Relaxed structures from a DFT study of Sc at the Σ17 (410)[001] symmetric tilt grain boundary in fcc Cu

They can include metastable forms and reference structures, such as a clean host or a free molecule. Learned potentials proposed many of the starting structures, and made any amorphous part.

A periodic cell (Cu161Sc), relaxed in r2SCAN with the first 27 atoms held:
162
Lattice="5.3635 -7.3714 0 5.3635 7.3714 0 0 0 23.923" pbc="T T T"
Cu 3.576 -4.219 0
Cu 7.151 -4.219 0
Cu 1.788 -2.368 0
Cu 5.363 -2.368 0
Cu 8.939 -2.368 0
Cu 3.576 -0.563 0
Cu 7.151 -0.563 0
Cu 5.363 3.152 0
Cu 5.363 6.808 0
Cu 5.363 -5.794 1.153
Cu 3.576 1.577 1.153
Cu 7.151 1.577 1.153
Cu 1.788 -0.205 1.53
Cu 5.363 -0.205 1.53
Cu 8.939 -0.205 1.53
Cu 3.576 -2.046 1.851
Cu 7.151 -2.046 1.851
Cu 5.363 5.325 1.851
Cu 3.576 -2.046 22.072
Cu 7.151 -2.046 22.072
Cu 5.363 5.325 22.072
Cu 1.788 -0.205 22.393
Cu 5.363 -0.205 22.393
Cu 8.939 -0.205 22.393
Cu 5.363 -5.794 22.77
Cu 3.576 1.577 22.77
Cu 7.151 1.577 22.77
Cu 5.365 -3.661 2.188
Cu 3.574 3.709 2.189
Cu 7.152 3.71 2.185
Cu 1.788 2.005 2.73
Cu 5.358 2.007 2.722
Cu 8.946 2.007 2.721
Cu 5.368 -7.182 3.197
Cu 3.573 0.19 3.196
Cu 7.152 0.19 3.187
Cu 1.791 -1.557 3.602
Cu 5.362 -1.555 3.604
Cu 8.944 -1.556 3.604
Cu 3.578 -3.257 4.013
Cu 7.152 -3.257 4.018
Cu 5.365 4.114 4.013
Cu 5.37 -4.973 4.43
Cu 3.573 2.399 4.429
Cu 7.155 2.392 4.402
Cu 1.791 0.644 4.888
Cu 5.363 0.65 4.869
Cu 8.946 0.649 4.87
Cu 3.574 -1.109 5.336
Cu 7.156 -1.095 5.312
Cu 5.375 6.263 5.335
Cu 5.364 -2.833 5.762
Cu 3.587 4.538 5.761
Cu 7.157 4.522 5.755
Cu 3.569 -4.562 6.157
Cu 7.157 -4.554 6.185
Cu 5.38 2.809 6.154
Cu 5.369 -6.289 6.593
Cu 3.583 1.081 6.592
Cu 7.157 1.092 6.578
Cu 1.795 -0.697 7.049
Cu 5.367 -0.647 7.018
Cu 8.952 -0.645 7.018
Cu 3.572 -2.418 7.507
Cu 7.161 -2.392 7.465
Cu 5.383 4.955 7.505
Cu 5.35 -4.136 7.911
Cu 3.607 3.236 7.908
Cu 7.158 3.244 7.926
Cu 1.797 1.493 8.306
Cu 5.388 1.532 8.326
Cu 8.931 1.533 8.327
Cu 3.571 -0.218 8.739
Cu 7.16 -0.186 8.725
Cu 5.387 7.153 8.74
Cu 5.361 -1.924 9.155
Cu 8.96 -1.923 9.152
Cu 1.8 -2.049 9.272
Cu 3.652 -3.717 9.755
Cu 5.304 3.658 9.753
Sc 7.163 -3.723 9.897
Cu 5.307 -5.463 10.084
Cu 3.655 1.906 10.078
Cu 7.158 2.093 10.113
Cu 1.799 0.182 10.446
Cu 5.4 0.204 10.446
Cu 8.923 0.206 10.446
Cu 3.644 -1.597 10.825
Cu 7.162 -1.445 10.841
Cu 5.317 5.774 10.823
Cu 7.163 4.227 11.909
Cu 5.367 -6.841 11.995
Cu 3.592 0.534 11.993
Cu 7.16 0.658 12.001
Cu 5.345 2.393 11.976
Cu 8.974 2.39 11.976
Cu 1.794 2.263 12.108
Cu 5.398 -3.173 12.177
Cu 3.555 4.199 12.178
Cu 3.569 -1.597 13.139
Cu 7.159 -1.555 13.134
Cu 5.391 5.772 13.138
Cu 1.797 0.151 13.535
Cu 5.38 0.205 13.517
Cu 8.938 0.204 13.516
Cu 5.361 -5.355 13.86
Cu 3.593 2.017 13.858
Cu 7.159 2.069 13.861
Cu 3.592 -3.718 14.202
Cu 7.158 -3.709 14.19
Cu 5.362 3.653 14.204
Cu 1.796 -2.032 14.74
Cu 5.37 -2.004 14.725
Cu 8.948 -2.005 14.724
Cu 3.589 -0.206 15.19
Cu 7.158 -0.198 15.193
Cu 5.364 7.165 15.19
Cu 1.795 1.537 15.595
Cu 5.372 1.543 15.607
Cu 8.943 1.543 15.607
Cu 5.375 -4.126 16.012
Cu 3.576 3.245 16.012
Cu 7.158 3.24 16.029
Cu 3.585 -2.41 16.428
Cu 7.157 -2.406 16.421
Cu 5.367 4.961 16.428
Cu 1.793 -0.657 16.879
Cu 5.368 -0.656 16.882
Cu 8.944 -0.656 16.882
Cu 5.369 -6.281 17.334
Cu 3.579 1.09 17.334
Cu 7.156 1.089 17.338
Cu 3.585 -4.551 17.761
Cu 7.155 -4.554 17.756
Cu 5.363 2.82 17.76
Cu 5.369 -2.829 18.164
Cu 3.577 4.542 18.164
Cu 7.156 4.541 18.168
Cu 3.579 -1.101 18.588
Cu 7.155 -1.101 18.587
Cu 5.367 6.27 18.588
Cu 1.79 0.647 19.044
Cu 5.366 0.649 19.044
Cu 8.943 0.648 19.044
Cu 5.367 -4.971 19.501
Cu 3.575 2.4 19.502
Cu 7.154 2.401 19.499
Cu 3.58 -3.253 19.912
Cu 7.152 -3.253 19.909
Cu 5.363 4.118 19.91
Cu 1.789 -1.554 20.319
Cu 5.366 -1.552 20.319
Cu 8.94 -1.553 20.318
Cu 5.364 -7.181 20.726
Cu 3.576 0.19 20.727
Cu 7.153 0.19 20.727
Cu 1.788 2.007 21.198
Cu 5.364 2.008 21.196
Cu 8.939 2.007 21.196
Cu 5.364 -3.661 21.736
Cu 3.576 3.711 21.735
Cu 7.152 3.71 21.734

A periodic cell (Cu161Sc), relaxed in r2SCAN with the first 27 atoms held:
162
Lattice="5.3635 -7.3714 0 5.3635 7.3714 0 0 0 23.923" pbc="T T T"
Cu 3.576 -4.219 0
Cu 7.151 -4.219 0
Cu 1.788 -2.368 0
Cu 5.363 -2.368 0
Cu 8.939 -2.368 0
Cu 3.576 -0.563 0
Cu 7.151 -0.563 0
Cu 5.363 3.152 0
Cu 5.363 6.808 0
Cu 5.363 -5.794 1.153
Cu 3.576 1.577 1.153
Cu 7.151 1.577 1.153
Cu 1.788 -0.205 1.53
Cu 5.363 -0.205 1.53
Cu 8.939 -0.205 1.53
Cu 3.576 -2.046 1.851
Cu 7.151 -2.046 1.851
Cu 5.363 5.325 1.851
Cu 3.576 -2.046 22.072
Cu 7.151 -2.046 22.072
Cu 5.363 5.325 22.072
Cu 1.788 -0.205 22.393
Cu 5.363 -0.205 22.393
Cu 8.939 -0.205 22.393
Cu 5.363 -5.794 22.77
Cu 3.576 1.577 22.77
Cu 7.151 1.577 22.77
Cu 5.364 -3.662 2.183
Cu 3.577 3.711 2.184
Cu 7.151 3.711 2.185
Cu 1.788 2.006 2.725
Cu 5.364 2.008 2.721
Cu 8.94 2.006 2.725
Cu 5.365 -7.182 3.196
Cu 3.575 0.189 3.196
Cu 7.154 0.189 3.196
Cu 1.787 -1.554 3.6
Cu 5.366 -1.555 3.595
Cu 8.945 -1.554 3.6
Cu 3.575 -3.254 4.007
Cu 7.158 -3.255 4.007
Cu 5.365 4.117 4.012
Cu 5.367 -4.975 4.417
Cu 3.58 2.401 4.416
Cu 7.152 2.4 4.415
Cu 1.791 0.645 4.878
Cu 5.367 0.646 4.867
Cu 8.943 0.645 4.878
Cu 3.572 -1.107 5.328
Cu 7.166 -1.108 5.329
Cu 5.368 6.27 5.338
Cu 5.37 -2.834 5.732
Cu 3.586 4.543 5.757
Cu 7.153 4.542 5.756
Cu 3.576 -4.552 6.148
Cu 7.163 -4.553 6.148
Cu 5.369 2.817 6.157
Cu 5.369 -6.284 6.586
Cu 3.587 1.089 6.578
Cu 7.153 1.089 6.577
Cu 5.372 -0.681 7.003
Cu 1.794 -0.656 7.051
Cu 8.948 -0.657 7.053
Cu 3.586 -2.423 7.489
Cu 7.161 -2.422 7.492
Cu 5.372 4.968 7.502
Cu 5.373 -4.113 7.868
Cu 3.593 3.241 7.904
Cu 7.152 3.24 7.904
Cu 5.371 1.517 8.312
Cu 1.804 1.56 8.293
Cu 8.94 1.56 8.292
Cu 3.638 -0.226 8.697
Cu 7.105 -0.225 8.695
Cu 5.375 7.179 8.765
Cu 1.814 -2.021 9.191
Cu 5.373 -2.032 9.207
Cu 8.94 -2.022 9.198
Cu 3.563 -3.714 9.734
Cu 7.186 -3.712 9.737
Cu 5.375 3.6 9.691
Cu 5.376 -5.266 10.031
Cu 3.598 2.029 10.085
Cu 7.149 2.027 10.082
Cu 1.878 0.207 10.302
Cu 8.87 0.207 10.296
Cu 5.373 0.195 10.446
Cu 3.595 -1.586 10.803
Cu 7.152 -1.581 10.799
Cu 5.384 5.681 10.764
Cu 3.607 4.261 11.922
Sc 5.369 -6.849 11.971
Cu 5.373 -3.197 11.982
Cu 3.544 0.56 11.958
Cu 7.206 0.559 11.957
Cu 1.857 2.433 11.958
Cu 5.374 2.368 11.961
Cu 8.885 2.437 11.961
Cu 7.135 4.262 11.962
Cu 3.59 -1.586 13.119
Cu 7.161 -1.59 13.117
Cu 5.36 5.662 13.142
Cu 5.374 0.188 13.47
Cu 1.881 0.208 13.622
Cu 8.86 0.206 13.627
Cu 3.598 2.025 13.835
Cu 7.145 2.026 13.834
Cu 5.369 -5.261 13.9
Cu 3.553 -3.716 14.186
Cu 7.188 -3.717 14.186
Cu 5.371 3.596 14.237
Cu 1.8 -2.023 14.722
Cu 5.372 -2.039 14.707
Cu 8.936 -2.024 14.731
Cu 5.371 7.172 15.145
Cu 3.639 -0.23 15.225
Cu 7.1 -0.231 15.227
Cu 5.369 1.511 15.608
Cu 1.803 1.556 15.631
Cu 8.937 1.557 15.634
Cu 3.59 3.235 16.017
Cu 7.149 3.237 16.017
Cu 5.369 -4.113 16.059
Cu 3.581 -2.426 16.427
Cu 7.156 -2.426 16.431
Cu 5.37 4.967 16.422
Cu 1.791 -0.659 16.868
Cu 5.368 -0.684 16.92
Cu 8.947 -0.657 16.869
Cu 5.369 -6.29 17.333
Cu 3.585 1.086 17.344
Cu 7.149 1.086 17.345
Cu 3.573 -4.554 17.775
Cu 7.162 -4.554 17.775
Cu 5.369 2.814 17.765
Cu 5.366 -2.835 18.192
Cu 3.584 4.541 18.164
Cu 7.15 4.54 18.165
Cu 3.569 -1.108 18.593
Cu 7.164 -1.109 18.593
Cu 5.367 6.269 18.585
Cu 1.791 0.642 19.043
Cu 8.942 0.643 19.043
Cu 5.366 0.643 19.054
Cu 5.365 -4.978 19.505
Cu 3.579 2.4 19.506
Cu 7.151 2.399 19.508
Cu 3.573 -3.255 19.917
Cu 7.157 -3.254 19.916
Cu 5.365 4.117 19.911
Cu 1.785 -1.555 20.321
Cu 5.365 -1.554 20.326
Cu 8.944 -1.554 20.321
Cu 5.364 -7.183 20.727
Cu 3.575 0.188 20.727
Cu 7.154 0.188 20.727
Cu 1.789 2.006 21.198
Cu 5.364 2.008 21.2
Cu 8.94 2.006 21.198
Cu 5.364 -3.662 21.737
Cu 3.577 3.711 21.738
Cu 7.15 3.711 21.738

A slab (Cu161Sc), relaxed in r2SCAN with the first 27 atoms held:
162
Lattice="5.3635 -7.3714 0 5.3635 7.3714 0 0 0 35.94" pbc="T T F"
Cu 3.577 -2.036 16.774
Cu 7.152 -2.036 16.774
Cu 5.364 5.335 16.774
Cu 1.789 -0.191 17.088
Cu 5.364 -0.191 17.088
Cu 8.94 -0.191 17.088
Cu 5.364 -5.777 17.466
Cu 3.577 1.594 17.466
Cu 7.152 1.594 17.466
Cu 3.577 -4.198 18.611
Cu 7.152 -4.198 18.611
Cu 1.789 -2.352 18.621
Cu 5.364 -2.352 18.621
Cu 8.94 -2.352 18.621
Cu 3.577 -0.542 18.62
Cu 7.152 -0.542 18.62
Cu 5.364 3.173 18.611
Cu 5.364 6.829 18.62
Cu 5.364 -5.769 19.77
Cu 3.577 1.602 19.77
Cu 7.152 1.602 19.77
Cu 1.789 -0.186 20.148
Cu 5.364 -0.186 20.148
Cu 8.94 -0.186 20.148
Cu 3.577 -2.028 20.471
Cu 7.152 -2.028 20.471
Cu 5.364 5.343 20.471
Cu 5.373 -6.53 6.437
Cu 3.623 0.638 6.462
Cu 7.127 0.635 6.46
Sc 5.371 -3.105 6.819
Cu 1.912 2.347 6.845
Cu 8.835 2.346 6.846
Cu 5.376 2.379 6.847
Cu 3.588 4.131 7.237
Cu 7.161 4.13 7.238
Cu 5.375 5.876 7.608
Cu 3.475 -1.47 7.685
Cu 7.27 -1.471 7.684
Cu 5.375 0.125 8.026
Cu 1.755 0.219 8.046
Cu 8.992 0.218 8.047
Cu 5.374 -5.333 8.503
Cu 3.62 1.954 8.535
Cu 7.131 1.952 8.536
Cu 3.579 -3.639 8.918
Cu 7.168 -3.637 8.916
Cu 5.374 3.721 8.933
Cu 1.761 -1.921 9.391
Cu 5.374 -1.942 9.351
Cu 8.988 -1.921 9.39
Cu 3.578 -0.195 9.832
Cu 7.169 -0.196 9.832
Cu 5.375 7.191 9.818
Cu 1.799 1.544 10.233
Cu 8.949 1.542 10.234
Cu 5.373 1.519 10.254
Cu 5.374 -4.1 10.659
Cu 3.593 3.263 10.68
Cu 7.152 3.262 10.68
Cu 3.578 -2.374 11.099
Cu 7.168 -2.374 11.1
Cu 5.372 4.992 11.127
Cu 1.789 -0.629 11.552
Cu 5.372 -0.642 11.552
Cu 8.955 -0.63 11.552
Cu 5.371 -6.26 11.992
Cu 3.579 1.103 11.998
Cu 7.161 1.103 11.998
Cu 3.584 -4.539 12.414
Cu 7.156 -4.539 12.415
Cu 5.371 2.825 12.43
Cu 5.369 -2.815 12.832
Cu 3.58 4.558 12.842
Cu 7.159 4.559 12.843
Cu 3.58 -1.083 13.27
Cu 7.157 -1.082 13.27
Cu 5.369 6.294 13.279
Cu 1.791 0.666 13.723
Cu 5.367 0.664 13.722
Cu 8.944 0.667 13.721
Cu 5.367 -4.956 14.175
Cu 3.577 2.414 14.175
Cu 7.159 2.414 14.175
Cu 3.581 -3.241 14.589
Cu 7.153 -3.24 14.588
Cu 5.367 4.133 14.589
Cu 1.793 -1.538 15.008
Cu 5.367 -1.54 15.005
Cu 8.94 -1.537 15.008
Cu 5.366 -7.164 15.419
Cu 3.579 0.207 15.416
Cu 7.153 0.206 15.416
Cu 1.789 2.021 15.882
Cu 5.366 2.021 15.882
Cu 8.942 2.02 15.883
Cu 5.365 -3.647 16.423
Cu 3.577 3.723 16.421
Cu 7.152 3.723 16.421
Cu 5.365 -3.642 20.821
Cu 3.576 3.729 20.822
Cu 7.152 3.73 20.822
Cu 1.789 2.025 21.356
Cu 5.365 2.025 21.357
Cu 8.941 2.025 21.355
Cu 5.365 -7.158 21.819
Cu 3.577 0.213 21.819
Cu 7.153 0.213 21.819
Cu 1.789 -1.532 22.236
Cu 5.365 -1.532 22.236
Cu 8.94 -1.532 22.236
Cu 3.577 -3.233 22.648
Cu 7.152 -3.233 22.648
Cu 5.365 4.138 22.648
Cu 5.365 -4.95 23.064
Cu 3.577 2.421 23.064
Cu 7.153 2.421 23.064
Cu 1.791 0.673 23.514
Cu 5.367 0.673 23.514
Cu 8.942 0.673 23.514
Cu 3.58 -1.072 23.967
Cu 7.155 -1.072 23.967
Cu 5.367 6.299 23.966
Cu 5.369 -2.804 24.404
Cu 3.581 4.567 24.403
Cu 7.157 4.567 24.403
Cu 3.582 -4.525 24.815
Cu 7.158 -4.525 24.816
Cu 5.37 2.846 24.815
Cu 5.37 -6.253 25.243
Cu 3.582 1.118 25.242
Cu 7.158 1.118 25.242
Cu 1.794 -0.625 25.691
Cu 5.37 -0.625 25.691
Cu 8.946 -0.625 25.691
Cu 3.582 -2.361 26.14
Cu 7.159 -2.361 26.14
Cu 5.371 5.011 26.14
Cu 5.371 -4.079 26.573
Cu 3.583 3.292 26.572
Cu 7.158 3.292 26.572
Cu 1.794 1.574 26.98
Cu 5.37 1.574 26.98
Cu 8.945 1.574 26.98
Cu 3.582 -0.178 27.396
Cu 7.158 -0.178 27.396
Cu 5.37 7.194 27.397
Cu 1.794 -1.971 27.903
Cu 5.37 -1.971 27.902
Cu 8.946 -1.97 27.903
Cu 3.582 -3.679 28.322
Cu 7.158 -3.679 28.322
Cu 5.37 3.692 28.323
Cu 5.37 -5.403 28.678
Cu 3.582 1.968 28.678
Cu 7.157 1.968 28.678
Cu 1.795 0.255 29.067
Cu 5.37 0.255 29.067
Cu 8.946 0.255 29.067
Cu 3.582 -1.432 29.455
Cu 7.158 -1.432 29.455
Cu 5.37 5.94 29.456

A slab (Cu161Sc), relaxed in r2SCAN with the first 27 atoms held:
162
Lattice="5.3635 -7.3714 0 5.3635 7.3714 0 0 0 35.94" pbc="T T F"
Cu 3.577 -2.036 16.774
Cu 7.152 -2.036 16.774
Cu 5.364 5.335 16.774
Cu 1.789 -0.191 17.088
Cu 5.364 -0.191 17.088
Cu 8.94 -0.191 17.088
Cu 5.364 -5.777 17.466
Cu 3.577 1.594 17.466
Cu 7.152 1.594 17.466
Cu 3.577 -4.198 18.611
Cu 7.152 -4.198 18.611
Cu 1.789 -2.352 18.621
Cu 5.364 -2.352 18.621
Cu 8.94 -2.352 18.621
Cu 3.577 -0.542 18.62
Cu 7.152 -0.542 18.62
Cu 5.364 3.173 18.611
Cu 5.364 6.829 18.62
Cu 5.364 -5.769 19.77
Cu 3.577 1.602 19.77
Cu 7.152 1.602 19.77
Cu 1.789 -0.186 20.148
Cu 5.364 -0.186 20.148
Cu 8.94 -0.186 20.148
Cu 3.577 -2.028 20.471
Cu 7.152 -2.028 20.471
Cu 5.364 5.343 20.471
Cu 5.374 -6.651 6.475
Cu 3.587 0.72 6.475
Cu 7.162 0.721 6.474
Cu 1.799 2.409 6.862
Cu 5.375 2.409 6.863
Cu 8.95 2.408 6.862
Cu 5.374 -3.243 7.257
Cu 3.586 4.128 7.257
Cu 7.162 4.128 7.257
Cu 3.587 -1.518 7.619
Cu 7.162 -1.518 7.619
Cu 5.374 5.854 7.619
Cu 1.798 0.188 8.034
Cu 5.374 0.188 8.034
Cu 8.949 0.188 8.034
Cu 5.374 -5.395 8.531
Cu 3.586 1.976 8.532
Cu 7.162 1.976 8.532
Cu 3.587 -3.642 8.948
Cu 7.162 -3.642 8.948
Cu 5.374 3.73 8.949
Cu 1.8 -1.917 9.368
Cu 5.375 -1.917 9.368
Cu 8.951 -1.917 9.368
Cu 3.587 -0.196 9.806
Cu 7.162 -0.196 9.807
Cu 5.374 7.176 9.807
Cu 1.798 1.533 10.246
Cu 5.374 1.533 10.246
Cu 8.95 1.533 10.246
Cu 5.374 -4.102 10.679
Cu 3.586 3.269 10.679
Cu 7.162 3.269 10.679
Cu 3.586 -2.369 11.111
Cu 7.162 -2.37 11.111
Cu 5.374 5.002 11.111
Cu 1.797 -0.636 11.544
Cu 5.372 -0.636 11.545
Cu 8.948 -0.636 11.545
Cu 5.371 -6.271 11.991
Cu 3.583 1.101 11.991
Cu 7.159 1.101 11.99
Cu 3.583 -4.54 12.421
Cu 7.158 -4.541 12.422
Cu 5.371 2.831 12.421
Cu 5.369 -2.813 12.843
Cu 3.582 4.558 12.842
Cu 7.157 4.559 12.842
Cu 3.58 -1.081 13.274
Cu 7.156 -1.081 13.274
Cu 5.369 6.29 13.274
Cu 1.792 0.662 13.717
Cu 5.368 0.662 13.716
Cu 8.943 0.662 13.717
Cu 5.367 -4.96 14.173
Cu 3.58 2.411 14.172
Cu 7.155 2.412 14.172
Cu 3.578 -3.241 14.591
Cu 7.154 -3.24 14.59
Cu 5.367 4.131 14.591
Cu 1.791 -1.539 15.008
Cu 5.366 -1.539 15.008
Cu 8.942 -1.538 15.008
Cu 5.366 -7.165 15.417
Cu 3.578 0.206 15.417
Cu 7.154 0.206 15.417
Cu 1.79 2.018 15.877
Cu 5.366 2.018 15.878
Cu 8.941 2.018 15.878
Cu 5.365 -3.649 16.419
Cu 3.577 3.723 16.419
Cu 7.153 3.723 16.421
Cu 5.365 -3.642 20.821
Cu 3.576 3.73 20.821
Cu 7.152 3.731 20.819
Cu 1.789 2.023 21.355
Cu 5.362 2.025 21.357
Cu 8.945 2.025 21.356
Cu 5.366 -7.16 21.821
Cu 3.576 0.211 21.82
Cu 7.152 0.214 21.817
Cu 1.79 -1.531 22.235
Cu 5.366 -1.533 22.236
Cu 8.939 -1.532 22.236
Cu 3.58 -3.232 22.649
Cu 7.153 -3.236 22.65
Cu 5.362 4.139 22.65
Cu 7.154 2.422 23.047
Cu 5.37 -4.951 23.065
Cu 3.573 2.42 23.064
Cu 1.791 0.672 23.518
Cu 5.364 0.67 23.513
Cu 8.944 0.671 23.513
Cu 3.582 -1.076 23.972
Cu 7.154 -1.078 23.965
Cu 5.365 6.297 23.972
Cu 5.375 -2.807 24.407
Cu 3.574 4.564 24.407
Cu 7.155 4.559 24.399
Cu 3.581 -4.525 24.808
Cu 7.157 -4.523 24.828
Cu 5.367 2.847 24.806
Cu 5.368 -6.249 25.244
Cu 3.583 1.122 25.245
Cu 7.156 1.122 25.214
Cu 1.796 -0.645 25.679
Cu 5.376 -0.63 25.689
Cu 8.938 -0.631 25.689
Cu 3.589 -2.376 26.142
Cu 5.365 4.997 26.141
Cu 7.158 -2.375 26.182
Cu 5.382 -4.071 26.601
Cu 3.572 3.302 26.601
Cu 7.158 3.304 26.577
Cu 1.795 1.573 26.97
Cu 5.398 1.572 26.953
Cu 8.919 1.571 26.952
Cu 3.569 -0.201 27.367
Cu 7.159 -0.163 27.385
Cu 5.384 7.17 27.366
Cu 1.795 -1.979 27.919
Cu 5.372 -1.911 27.92
Cu 8.944 -1.911 27.918
Cu 3.627 -3.671 28.345
Cu 5.328 3.701 28.346
Cu 5.276 -5.51 28.648
Cu 3.679 1.863 28.651
Cu 7.159 1.99 28.685
Sc 7.157 -3.722 28.777
Cu 1.794 0.309 29.072
Cu 5.374 0.264 29.081
Cu 8.946 0.264 29.08
Cu 3.575 -1.403 29.465
Cu 5.376 5.967 29.464
Cu 7.159 -1.217 29.564

A slab (Cu161Sc), relaxed in r2SCAN with the first 27 atoms held:
162
Lattice="5.3635 -7.3714 0 5.3635 7.3714 0 0 0 35.94" pbc="T T F"
Cu 3.577 -2.036 16.774
Cu 7.152 -2.036 16.774
Cu 5.364 5.335 16.774
Cu 1.789 -0.191 17.088
Cu 5.364 -0.191 17.088
Cu 8.94 -0.191 17.088
Cu 5.364 -5.777 17.466
Cu 3.577 1.594 17.466
Cu 7.152 1.594 17.466
Cu 3.577 -4.198 18.611
Cu 7.152 -4.198 18.611
Cu 1.789 -2.352 18.621
Cu 5.364 -2.352 18.621
Cu 8.94 -2.352 18.621
Cu 3.577 -0.542 18.62
Cu 7.152 -0.542 18.62
Cu 5.364 3.173 18.611
Cu 5.364 6.829 18.62
Cu 5.364 -5.769 19.77
Cu 3.577 1.602 19.77
Cu 7.152 1.602 19.77
Cu 1.789 -0.186 20.148
Cu 5.364 -0.186 20.148
Cu 8.94 -0.186 20.148
Cu 3.577 -2.028 20.471
Cu 7.152 -2.028 20.471
Cu 5.364 5.343 20.471
Cu 5.374 -6.651 6.476
Cu 3.586 0.721 6.476
Cu 7.162 0.721 6.475
Cu 1.798 2.409 6.863
Cu 5.374 2.409 6.863
Cu 8.95 2.409 6.863
Cu 5.374 -3.243 7.258
Cu 3.586 4.129 7.258
Cu 7.162 4.129 7.257
Cu 3.586 -1.517 7.62
Cu 7.162 -1.517 7.619
Cu 5.375 5.854 7.62
Cu 1.798 0.188 8.034
Cu 5.374 0.189 8.034
Cu 8.949 0.189 8.034
Cu 5.374 -5.395 8.532
Cu 3.586 1.977 8.532
Cu 7.162 1.977 8.532
Cu 3.586 -3.641 8.948
Cu 7.162 -3.641 8.949
Cu 5.374 3.73 8.948
Cu 1.8 -1.916 9.368
Cu 5.375 -1.916 9.368
Cu 8.951 -1.916 9.368
Cu 3.587 -0.195 9.807
Cu 7.162 -0.196 9.807
Cu 5.374 7.176 9.807
Cu 1.798 1.533 10.246
Cu 5.374 1.534 10.246
Cu 8.949 1.533 10.246
Cu 5.374 -4.102 10.68
Cu 3.587 3.27 10.68
Cu 7.162 3.27 10.679
Cu 3.586 -2.369 11.111
Cu 7.162 -2.369 11.112
Cu 5.374 5.002 11.111
Cu 1.797 -0.636 11.544
Cu 5.372 -0.636 11.545
Cu 8.948 -0.636 11.545
Cu 5.37 -6.27 11.991
Cu 3.583 1.101 11.991
Cu 7.159 1.101 11.991
Cu 3.583 -4.54 12.422
Cu 7.158 -4.54 12.422
Cu 5.371 2.831 12.422
Cu 5.369 -2.812 12.843
Cu 3.582 4.559 12.843
Cu 7.157 4.559 12.842
Cu 3.58 -1.081 13.274
Cu 7.156 -1.081 13.274
Cu 5.369 6.29 13.274
Cu 1.792 0.662 13.716
Cu 5.367 0.662 13.717
Cu 8.943 0.663 13.717
Cu 5.367 -4.96 14.173
Cu 3.58 2.412 14.173
Cu 7.155 2.411 14.173
Cu 3.578 -3.241 14.591
Cu 7.154 -3.24 14.591
Cu 5.367 4.131 14.591
Cu 1.791 -1.539 15.008
Cu 5.366 -1.538 15.008
Cu 8.942 -1.538 15.008
Cu 5.366 -7.165 15.416
Cu 3.578 0.206 15.417
Cu 7.154 0.206 15.417
Cu 1.79 2.018 15.878
Cu 5.365 2.018 15.879
Cu 8.941 2.018 15.879
Cu 5.365 -3.649 16.421
Cu 3.577 3.722 16.42
Cu 7.153 3.723 16.421
Cu 5.365 -3.642 20.821
Cu 3.577 3.729 20.821
Cu 7.152 3.73 20.818
Cu 1.79 2.024 21.358
Cu 5.365 2.022 21.359
Cu 8.941 2.022 21.359
Cu 5.363 -7.158 21.821
Cu 3.577 0.212 21.82
Cu 7.153 0.211 21.819
Cu 1.789 -1.532 22.237
Cu 5.366 -1.531 22.234
Cu 8.941 -1.532 22.234
Cu 3.578 -3.235 22.646
Cu 7.153 -3.234 22.648
Cu 5.365 4.137 22.646
Cu 5.364 -4.95 23.063
Cu 3.579 2.42 23.064
Cu 7.153 2.417 23.057
Cu 1.79 0.673 23.515
Cu 5.368 0.668 23.521
Cu 8.94 0.668 23.522
Cu 3.581 -1.074 23.968
Cu 7.154 -1.074 23.97
Cu 5.366 6.296 23.969
Cu 5.365 -2.803 24.402
Cu 3.582 4.568 24.402
Cu 7.157 4.556 24.398
Cu 3.573 -4.528 24.814
Cu 7.156 -4.523 24.815
Cu 5.377 2.844 24.814
Cu 5.367 -6.256 25.239
Cu 3.583 1.117 25.239
Cu 7.157 1.114 25.246
Cu 1.794 -0.642 25.681
Cu 5.368 -0.628 25.704
Cu 8.946 -0.629 25.705
Cu 3.569 -2.369 26.139
Cu 7.158 -2.356 26.142
Cu 5.384 5.001 26.14
Cu 5.359 -4.085 26.559
Cu 3.593 3.287 26.56
Cu 7.159 3.281 26.598
Cu 1.794 1.553 26.96
Cu 5.369 1.574 26.978
Cu 8.948 1.573 26.978
Cu 3.562 -0.176 27.388
Cu 7.159 -0.204 27.437
Cu 5.389 7.194 27.39
Cu 1.795 -1.976 27.924
Cu 5.37 -1.971 27.901
Cu 8.947 -1.974 27.904
Cu 3.584 -3.686 28.342
Cu 7.156 -3.679 28.274
Cu 5.372 3.682 28.344
Cu 5.408 -5.367 28.681
Cu 7.16 1.923 28.714
Cu 3.541 2.006 28.681
Cu 1.793 0.249 29.079
Cu 5.313 0.293 29.056
Cu 9.003 0.289 29.056
Cu 3.616 -1.425 29.465
Cu 5.337 5.941 29.465
Sc 7.156 -1.499 29.798
